We ran r2SCAN-D4/SMD//B3LYP-D4 on the aqueous cleavage of the Ge-Si bond of Ge(OH)3-SiH3 (a cluster model of SiGe) by NH2O⁻ (3 further explicit waters, etchant at 1 mol/L, associative path) (remark: this method missed its lab check; the change with temperature is unreliable; B3LYP-D4 and ωB97M-V disagree, so the saddle may be misplaced; ωB97M-V's barriers for Ge and SiGe are far above those from measured etch rates) and found that its decadic logarithm of the Eyring–Polanyi rate per bond in s⁻¹ at 80 °C with etchant at 1 mol dm⁻³ is -3.0.

We ran r2SCAN+rVV10 on the etch step (*O)2SiF2 + H2O(g) → (*O)SiF2(OH) + *OH (H2O breaking the Si-O back bond; once the site has reacted with 1 HF) on a-SiO2 with F at an areal density of 4.1 × 10¹⁴ cm⁻² (cleavage of the 1.60 Å bond of the Si initially coordinated by F at 1.56 and 1.57 Å and O at 1.60 and 1.60 Å, cell area 1.45 nm²) (remark: one edge is a state of the slab's back; one patch of a glass that a learned potential made; one site of one small amorphous model; the surface is metastable, as it has a lower form) and found that its slab HOMO energy vs. vacuum before the reaction step is -8.84 eV and its lowest unoccupied level of the slab relative to the vacuum level before reaction is -2.33 eV.

When Ir on C's site in 4H-SiC (P63mc) (4H polytype, quasi-cubic (k) C site, charge -1, Ir relaxed off the site, no free-carrier scattering, 1e20 defects/cm³) is calculated with PBEsol (partly with r2SCAN force constants) + T-matrix and Boltzmann transport (remark: the same calculation in r2SCAN missed its lab check on dopants that give free carriers; the defect's scattering is probably a little low; from a small supercell, whose images affect the defect strongly), the κ_L (⊥ c, 300 K) is 108 W m-1 K-1 and the lattice thermal conductivity along the c axis at room temperature is 99.0 W m-1 K-1.

We ran r2SCAN+rVV10 on a single N atom on free-standing monolayer 1H-MoS2 with two S vacancies, one per face, as close together as possible (at the TS for diffusion through the layer) (remark: bonds of the sheet break open) and found that its computed band gap at Γ for a periodic sheet of 79 atoms is 0.26 eV.